Calculated properties

| crystal | symmetry | case | method | remark | result |
|---|---|---|---|---|---|
| CH3C(CH3)NH adsorbed on Si-terminated Mo3Si(110) | - | - | RPBE//rev-vdW-DF2 | the same calculation in rev-vdW-DF2 missed its lab check | adsorption energy (negative if bound) -0.27 eV; formation energy (against CH4(g), NH3(g) and H2(g)) 3.20 eV |
| zinc-blende gallium(III) arsenide | No. 216 | gallium-site vacancy, charge -2, spin 1/2, about C3v symmetry, nucleus: Ga with 4 As at 2.44 to 2.49 Å, 5.97 Å from the atom with the most spin, mean of 3 alike | DD-PBE0 on HSE06 geometries | sensitive to the k-mesh | net spin on the atom (in its Voronoi cell) 0.015 electrons |
| a-Al₂O₃ with a surface OH coverage of 7.2 per nm² | - | reaction [C3H7O]* + Mo(CO)6 → [C3H7O]Mo(CO)5* + CO at a full inhibitor layer of isopropanol (bound by iPrOH + OH* → C3H7O* + H2O; 3.6 per nm²), less one molecule per cell,, 1.11 nm² periodic slab model | ωB97M-V//r2SCAN+rVV10 | not checked against measurements; one patch of a glass that a learned potential made; the slab has a lower form | transition-state energy (relative to the separated reactants) 0.54 eV; activation barrier (from the adsorbed state) 1.32 eV; reaction energy (from the separated reactants to the adsorbed products) 0.13 eV; reaction energy (from the separated reactants to the separated products) 0.14 eV |
| Sr-doped antipolar orthorhombic Pbca HfO₂ with 3.12% Sr on the cation sites and 1.56% charge-compensating O vacancies on the O sites | - | +1% biaxial strain relative to the polar phase's (001) plane, lowest-energy orientation for this phase, one Hf₃₁SrO₆₃ SQS cell | HSE06 on r2SCAN+rVV10 geometries | not checked against measurements | theoretical band gap (counting any defect levels) 5.88 eV |
| H interstitial in a TiN(001)/amorphous Al₂O₃/TiN(001) stack | - | 1.1 Å from the outermost atomic plane of the electrode at interface 1, 8.6×10¹³ cm⁻² | HSE06 | one site in one model; only its sign was checked against measurements | shift of the electron barrier (positive if the effective work function rises) -0.07 eV |
| gas-phase dissociation Sn(NMe2)2⁻ → Sn(NMe2)⁻ + NMe2 | - | - | ωB97M-V//ωB97X-D3(BJ) | not checked against measurements | dissociation energy at 0 K 2.35 eV |
| unsupported 6-cation-layer Hf₀.₅Zr₀.₅O₂ (010) slab cleaved from the monoclinic P21/c phase | - | Hf/Zr alternating plane by plane, after adsorption of 2 HCl per side per 27 Å² cell | PBEsol on r2SCAN+rVV10 geometries | not checked against measurements; sensitive to the arrangement of H | magnitude of the difference between its faces' vacuum levels 0.00 eV |
| beta-trisilicon tetranitride | - | native silicon interstitial, charge +2, C1 symmetry, atom: the defect's Si, with 4 N as neighbours | HSE06 at r2SCAN's lattice | - | single-atom (Einstein) wavenumber (stiffest axis, with all other atoms held) 319 cm-1 |
| amorphous GaZnO_x (Ga/Zn = 1/1) | - | Ga atom (neighbours O at 1.81, 1.86, 1.87 and 1.91 Å; nearest metal Ga at 3.05 Å; 4.68 Å from the defect) at an O vacancy (charge +1; the missing O was bonded to 1 Ga and 3 Zn; nearest metals Ga at 1.8 Å, Zn at 2.1 Å, Zn at 2.7 Å, Ga at 2.8 Å and Zn at 3.1 Å) | HSE06 on r2SCAN geometries | a learned potential made the glass; this form is never the stable one in HSE06 | net s spin on the atom (in its PAW sphere) 0.002 electrons; net p spin on the atom (in its PAW sphere) 0.003 electrons; net d spin on the atom (in its PAW sphere) 0.001 electrons |
| reaction between adsorbed Rh(CH₂CHCH₂)₃ and one hydrogen adatom giving surface-bound Rh(CH₂CHCH₂)₂ and CH₃CHCH₂ on the Si-terminated (011) face of MnP-structured RhSi (axes chosen so that b < a < c) | - | - | harmonic transition-state theory on rev-vdW-DF2 | this method missed its lab check on barriers; the saddle is only one stage's, and another may be higher; the barrier may be too low, as DFT didn't follow the whole path; DFT didn't follow the whole path | log10 of the forward rate constant in s⁻¹ (200 °C, per site at unit coverages) 2.9; log10 of the forward rate constant in s⁻¹ (300 °C, per site at unit coverages) 4.8; log10 of the forward rate constant in s⁻¹ (400 °C, per site at unit coverages) 6.1; log10 of the backward rate constant in s⁻¹ (300 °C, per site at unit coverages) -13.4 |
| Ni₂Si (dinickel silicide) | No. 62 | fluorine interstitial defect, energetically preferred site, F with 1 Si and 3 Ni neighbors, referenced to F₂ gas | PBEsol on rescaled r2SCAN geometries | not checked against measurements | solution energy (without zero-point energy) 1.30 eV; solution energy (with zero-point energy from r2SCAN) 1.33 eV |
| Nb₅Ni₄P₄ | No. 87 | DFT-r2SCAN optimised crystal structure | r2SCAN + SOC + Boltzmann transport with a constant mean free path | the same calculation in r2SCAN missed its lab check; a component's sign depends on the scattering that is assumed | ordinary weak-field Hall coefficient at 295 K (negative if electron-like) (field along a) 1.38 ×10⁻¹⁰ m³/C; ordinary weak-field Hall coefficient at 295 K (negative if electron-like) (field along c) 2.38 ×10⁻¹⁰ m³/C; ordinary weak-field Hall coefficient at 295 K (negative if electron-like) (averaged over directions) 1.71 ×10⁻¹⁰ m³/C |
| aqueous cleavage of the Si-O bond of Si(OSi(OH)3)(OH)2-OSi(OH)3 (a cluster model of SiO2) by acid hydrolysis with H3O⁺ | - | associative pathway, 3 additional explicit waters, etchant concentration 1 mol/L | ωB97M-V/C-PCM//B3LYP-D4 | this method missed its lab check; probably too high, as the hydronium must stay beside the bond | Gibbs energy of the reactant complex relative to the separated reactants (25 °C) 26.7 kJ/mol; Gibbs energy of the first transition state relative to the separated reactants (Si-O forms, 25 °C) 76.3 kJ/mol; Gibbs energy of the intermediate relative to the separated reactants (adduct, 25 °C) 71.8 kJ/mol; Gibbs energy of the second transition state relative to the separated reactants (Si-O breaks and 2 H transfers, 25 °C) 77.9 kJ/mol; Gibbs energy of the product complex relative to the separated reactants (25 °C) 59.3 kJ/mol |
| clean (0001) surface of ruthenium | - | C atom (bonded to 3 H and C; one of 3 alike) of intact adsorbed GaEt3, coverage = 0.99/nm2 | r2SCAN ΔSCF on r2SCAN+rVV10 geometries | not checked against measurements; at best metastable, as a reacted form is lower | core-level C 1s binding-energy shift (relative to C bonded to 3 H and C in gaseous GaEt3, after adding the adsorbate-free surface's work function) -0.84 eV; initial-state part of the C 1s shift (relative to C bonded to 3 H and C in gaseous GaEt3, after adding the adsorbate-free surface's work function) 1.33 eV; final-state (screening) part of the C 1s shift (relative to C bonded to 3 H and C in gaseous GaEt3, after adding the adsorbate-free surface's work function) -2.17 eV |
| α-titanium | - | silver on a lattice site neighboring a vacancy, at the lowest point of the migration energy curve | r²SCAN | a rival form or path lies close; the same calculation in PBEsol missed its lab check | relaxation volume -5.7 Å³ |
| CoSi₂(111) (Si/Co/Si top trilayer, no adsorbates) | - | etch step CH3Cl(g) → CH3 (on 1 Si) + Cl (on 1 Si) (CH3Cl breaking its C-Cl bond), in-plane supercell area: 1.10 nm2 | r2SCAN+rVV10 | - | zero-point correction to the adsorption energy before reaction 0.03 eV; zero-point correction to the reaction energy (from the separated reactants to the product) 0.01 eV |
| MgO (magnesia) | No. 225 | oxygen-site vacancy neighboring an oxygen-site vacancy, charge +1, spin 1/2, about D2h symmetry, nucleus: O with 6 Mg at 2.09 to 2.13 Å, 2.09 Å from the atom with the most spin, mean of 8 alike | PBEsol on HSE06 geometries | - | isotropic ¹⁷O hyperfine coupling a -7.37 MHz; axial ¹⁷O hyperfine coupling b (A∥ = a + 2b) -2.14 MHz; quadrupole coupling eQVzz/h of ¹⁷O -0.46 MHz; net spin on the atom (in its Voronoi cell) 0.014 electrons |
| [CuF₃(H₂O)]⁻(aq) | - | square planar, doublet | ωB97M-V/SMD//B3LYP-D4 with no outer waters | - | HOMO energy -10.341 eV; LUMO energy (may be a diffuse state) 0.241 eV; continuum solvation energy -329.3 kJ/mol; dipole moment (about the center of mass) 9.52 D |
| α-cristobalite SiO2(101) with 4.9 single silanols per nm² | - | reaction O-H* + Ta(NMe2)5 → O-Ta(NMe2)4* + HNMe2 (first ligand exchange), 1.63 nm² cell | r2SCAN+rVV10 | not checked against measurements | adsorption energy before reaction (negative if bound) -0.93 eV; reaction energy (from the separated reactants to the separated products) -1.19 eV; reaction energy (from the separated reactants to the separated products, at the best site found) -1.55 eV; reaction energy (from the separated reactants to the adsorbed products, before desorption) -1.94 eV; desorption energy of the gaseous product 0.76 eV |
| InGaZnO₄ (indium gallium zinc oxide) | No. 10 | hafnium dopant on an indium site neighboring an indium-site vacancy, Ga and Zn ordered in rows, charge -1, spin 1/2, on the In site with 6 O at a mean 2.19 Å and the In site with 6 O at a mean 2.19 Å, about C1 symmetry, nucleus: Ga with 5 O at 1.87 to 2.17 Å, 4.8 Å from the atom with the most spin | HSE06 | the isotropic part lacks core polarization | principal ⁶⁹Ga hyperfine value (smallest in size) -2.71 MHz; principal ⁶⁹Ga hyperfine value (middle in size) -3.31 MHz; principal ⁶⁹Ga hyperfine value (largest in size) -3.37 MHz |
| perovskite LaScO3 | - | (001) film at +3% biaxial strain, space group P21/m, pseudocubic axes a ≤ b | LDA | not checked against measurements | lattice constant a 4.113 Å; lattice constant b 4.113 Å; lattice constant c 3.911 Å; volume per formula unit 66.12 Å³; mean bond angle at the anions that join octahedra 147.8 degrees; largest deviation of a cell angle from 90° 1.4 degrees |
| reaction [TaO(OH)₃(H₂O)₂] + C₂H₈O₇P₂ ⇌ [Ta(C₂H₆O₇P₂)(OH)₃(H₂O)] + 2 H₂O in aqueous solution | - | ligand, in any protonation state: 1-hydroxyethane-1,1-diphosphonate | r2SCAN-D4/SMD//B3LYP-D4 with 12 explicit outer waters | not checked against measurements, and ωB97M-V/SMD's mean absolute error on binding constants is 1.8 log units | log10 of the equilibrium constant at 25 °C 9.7 |
| gas-phase dissociative electron attachment e⁻ + Mg(OH)(OtBu) → Mg(OH) + OtBu⁻ | - | - | ωB97M-V//ωB97X-D3(BJ) | not checked against measurements | thermochemical threshold energy at 0 K 2.39 eV |
| Ru self-diffusion along the coincidence interface of Ru(0001) with TiN(001) | - | 16:11 lattice match, 4.3° rotation, strains of 3.1% and -0.2% in TiN | r²SCAN | this method missed its lab check; an idealized interface | migration barrier of the Ru vacancy (along [2-1-10]) 1.98 eV; migration barrier of the Ru vacancy (along [01-10]) 1.98 eV; migration barrier of the Ru self-interstitial (along [2-1-10]) 0.99 eV; migration barrier of the Ru self-interstitial (along [01-10]) 0.99 eV |